Calculated properties

[r²SCAN] ordered Ba0.25Sr0.75O (space group Cmmm, No. 65): energy separation between the two highest valence bands = 0.00 eV
[r2SCAN+rVV10] C2H4N4O (space group P2_1/c, No. 14): energy separation between the two highest valence bands = 0.00 eV